monoclinic AlGa2In3N6 [No. 8]
functional: AM05
electron effective mass m*: 0.09 m0

tetragonal rutile tin(IV) oxide, [100], [001] shear strain component = +2.25%
functional: MACE-MPA-0+D3(BJ) (machine-learned potential)
strain energy per atom: 1.714 meV/atom
shear stress: 1.978 GPa